First-principles data

formula; symmetry; system; functional; remark; result
rhombohedral BiSn2Zn; R3m, rhombohedral; -; r2SCAN; -; formation energy from the elements 0.17 eV/atom
trigonal PtZrS2Se2; P-3m1, trigonal; arsenic atom occupying a selenium lattice site (AsSe), 1 in 8; SevenNet-0 (machine-learned potential); doubtful: it includes the strain energy of another functional's geometry; substitutional energy 0.42 eV
monoclinic Sc6SbSe5(010); C2/m, monoclinic; 17.4 Å film; PET-OMat-S (machine-learned potential); -; surface energy γ 0.76 J/m²
La3ZnIn2; P4/mmm; (110) surface, 10.6 Å film; HSE06; doubtful: it includes the strain energy of another functional's geometry; surface energy γ 0.82 J/m²
AgAl; Fmm2; Au substituting for Ag (site 2 of 4), 1 in 12; HSE06; -; substitutional energy -0.66 eV
UCuAs2; P4/nmm; (100) surface, 7.8 Å film; LDA; -; "N(E) within ~0.2 eV of E_F 1.966 states/eV per atom; spin polarization near the Fermi level 83.90 %; maximum local spin moment 1.761 μB"
YScIrNi; F-43m; (110) surface, 11.6 Å film; PBEsol; -; N(E) within ~0.2 eV of E_F 0.575 states/eV per atom
monoclinic Mo2AsS2(010); P21/m, monoclinic; 7.9 Å film; r2SCAN; -; N(E) within ~0.2 eV of E_F 0.312 states/eV per atom
orthorhombic ZrSc4N5(010); Immm, orthorhombic; 6.7 Å film; r2SCAN; -; surface energy γ 1.50 J/m²
cubic CrNaK2H6; Fm-3m, cubic; neutral chromium interstitial (Cr_i), 30-atom cell, from the pure elements; r2SCAN; doubtful: the cell, or its vacuum, may be too small for this result; formation energy E_f 3.52 eV
trigonal SnZr4Se5Te5; P3m1, trigonal; antimony atom occupying a tellurium lattice site (SbTe) (site 5 of 5), 1 in 15; PET-OMAD-S (machine-learned potential); doubtful: it includes the strain energy of another functional's geometry; substitutional energy 1.44 eV
tetragonal In2MgSr2(100); P4/mbm, tetragonal; 15.8 Å film; r2SCAN; -; surface energy γ 0.65 J/m²